Computed values

Within r²SCAN, NbVNi (Imma) is found to have an absorption of a small sphere in water (400 to 700 nm) of 11 μm²/μm³ and an absorption of a small sphere in water (700 to 1350 nm) of 3.6 μm²/μm³. Within r2SCAN+rVV10, EuK2SiSe5 (#14) is found to have a nearest neighbours (Si–Se) of 2.26 Å, a nearest neighbours (Se–Se) of 2.52 Å, a nearest neighbours (Eu–Se) of 3.04 Å and a nearest neighbours (K–Se) of 3.15 Å. K2NaNpF6 (P21/c) was studied in r²SCAN, where its distance to the next valence band of its spin equals 0.00 eV. Within r²SCAN, Sc2SeO6 (#150) is found to have an energy of formation of -2.44 eV per atom. MnLi3AsO6 (#5) was studied in r2SCAN+U, where its net moment equals 0.00 μB per atom. Within r²SCAN, Cu2La3B2N3 (#139) (remark: metallic, and in good metals electrons carry most of the heat) is found to have a bulk over shear modulus of 2.01, a longitudinal sound speed of 5.74 km/s, a transverse sound speed of 3.14 km/s, a mean sound speed of 3.50 km/s, a Debye temperature of 426 K and a minimum lattice thermal conductivity of 1.1 W/(m K). Rh2Ca3As3 (#63) was studied in r²SCAN, where its states at the Fermi level equals 0.47 per eV per atom. NpMnRbO6 (#149) was studied in r²SCAN, where its net moment equals 0.00 μB per atom. Within r2SCAN+rVV10, ordered Rb0.5K0.5ZnP (#164) is found to have a mean electron mass of 0.46 electron masses. Ga3Ag8 (#12) was studied in r²SCAN, where its resistivity times mean free path along worst axis equals 14.2 ×10⁻¹⁶ Ω m². Within HSE, calcium chromite (CaCr2O4) (#63) is found to have a computed band gap of 4.27 eV. Within r²SCAN, Nb2Zr (#194) is found to have an elastic constant (C11) of 189 GPa, an elastic constant (C12) of 130 GPa, an elastic constant (C13) of 118 GPa, an elastic constant (C33) of 199 GPa and an elastic constant (C44) of 27.1 GPa. Ba2Sr4Bi3F2 (I4/mmm) was studied in r2SCAN+rVV10, where its states at the Fermi level per eV per atom of its element (Ba 5d) equals 1.41, its states at the Fermi level per eV per atom of its element (Sr 4d) equals 0.38, its states at the Fermi level per eV per atom of its element (Bi 6s) equals 0.006, its states at the Fermi level per eV per atom of its element (Bi 6p) equals 0.047 and its states at the Fermi level per eV per atom of its element (F 2p) equals 0.029. Ru4Sc5La (#123) was studied in r²SCAN, where its plasma frequency equals 4.50 eV, its rms Fermi velocity equals 4.41 ×10⁵ m/s, its resistivity times mean free path equals 12.1 ×10⁻¹⁶ Ω m², its lowest plasma frequency equals 2.46 eV, its highest plasma frequency equals 5.23 eV and its resistivity times mean free path along best axis equals 9.26 ×10⁻¹⁶ Ω m². C10H6B2N4F4 (C2/m) was studied in r2SCAN+rVV10, where its electrons per atom (filled shells, N 2p) equals 3.3, its band centre from the valence band top (filled shells, N 2p) equals -6.06 eV, its electrons per atom (filled shells, F 2p) equals 5.5 and its band centre from the valence band top (filled shells, F 2p) equals -4.64 eV. Mn3Nb2Ta (#123) was studied in r²SCAN, where its shear modulus equals 113 GPa, its Young's modulus equals 294 GPa, its Poisson ratio equals 0.30, its density equals 10.4 g/cm³, its hydrostatic bulk modulus equals 239 GPa and its universal anisotropy index equals 0.65.